Calculated properties

With r2SCAN, we obtain for TaZn (No. 53) a formation energy of -0.1 eV/atom.
Calculations on MnCo7Al6 (No. 148) with r2SCAN yield a formation energy of -0.5 eV/atom.
Calculations on a (010) slab of PtIn3 (No. 71) with r2SCAN yield a surface energy of 0.8 J/m2.
Calculations on ZnAuF3 (Pca21) with r²SCAN+rVV10 yield a density of 8.14 g/cm³, an energy above competing phases of 63 meV/atom and a cohesive energy of 3.46 eV/atom.
Calculations on a (112) slab of TaWOs4Al2 (No. 123) with r2SCAN yield a work function of 4.8 eV.
Calculations on Li3Mn2(CO3)3F (No. 9) with r²SCAN+U yield a lead of the best altermagnetic order over the best other of -0.4 meV per magnetic atom.
Calculations on Co4Si3 (No. 148) with r2SCAN yield a largest atomic moment of 1.63 μB, a magnetisation of 0.63 T, a size of the spin polarisation at Fermi level of 100 % and a lead of parallel spins over the best other order of 64 meV per magnetic atom.
With r2SCAN, we obtain for Cu2RuO3 (No. 166) a largest atomic moment of 0.84 μB, a magnetisation of 0.36 T, a size of the spin polarisation at Fermi level of 100 % and a lead of parallel spins over the best other order of 45 meV per magnetic atom.